We ran ωB97M-V/C-PCM//B3LYP-D4 on the aqueous cleavage of the Si-C bond of Si(OH)3-CH2OH (a cluster model of a low-k film, as made or after a plasma) by F⁻ (associative pathway, 3 additional explicit waters, etchant concentration 1 mol/L) (remark: this method missed its lab check; the change with temperature is unreliable) and found that its base-10 logarithm of the per-bond Eyring rate in s⁻¹ at 80 °C and an etchant concentration of 1 mol L⁻¹ is -7.8. When Si–O bond cleavage in Si(OSiH3)F2-OSiH3 (a cluster model of SiO2) by F⁻ in aqueous solution (associative pathway, 3 additional explicit waters, etchant concentration 1 mol/L) is calculated with DLPNO-CCSD(T)/CBS//B3LYP-D4 plus ωB97M-V/SMD solvation (remark: this method missed its lab check; the change with temperature is unreliable), the base-10 logarithm of the per-bond Eyring rate in s⁻¹ at 80 °C and an etchant concentration of 1 mol L⁻¹ is 0.3.